Simulation summary

bare Ru(0001) surface, reaction [C4H8S]H* + RuO4 → [C4H8S]ORuO2(OH)* at a full inhibitor layer of butanethiol (bound by BuSH → C4H9S* + ½ H2; 5.7 per nm²), 1.57 nm² cell
functional: r2SCAN+rVV10
reacting H-O distance at the transition state: 1.01 Å
reacting C-O distance at the transition state: 2.40 Å
reacting C-H distance at the transition state: 1.75 Å

methylated a-SiO2 representing SiOCH, with surface densities of 2.8 nm⁻² for Si-CH3 and 1.4 nm⁻² for OH, reaction [C2H2O2]H* + RuO4 → [C2H2O2]ORuO2(OH)* at a full inhibitor layer of acetic acid (bound by AcOH + OH* → C2H3O2* + H2O; 0.7 per nm²), 1.45 nm² cell
functional: r2SCAN+rVV10
remark: one patch of a glass that a learned potential made; the slab may have a lower form
reacting H-O distance at the transition state: 1.09 Å
reacting C-O distance at the transition state: 2.32 Å
reacting C-H distance at the transition state: 1.54 Å

amorphous Si3N4 with 4.3×10¹⁴ cm⁻² NH2 and 4.3×10¹⁴ cm⁻² NH, reaction [C4H10N]H* + RuO4 → [C4H10N]ORuO2(OH)* at a full inhibitor layer of butylamine (bound by BuNH2 → C4H11N*; 1.7 per nm²), less one molecule per cell,, 1.16 nm² cell
functional: r2SCAN+rVV10
remark: an unconfirmed saddle; one patch of a glass that a learned potential made; the slab has a lower form
reacting H-O distance at the transition state: 1.16 Å
reacting C-O distance at the transition state: 2.63 Å
reacting C-H distance at the transition state: 1.41 Å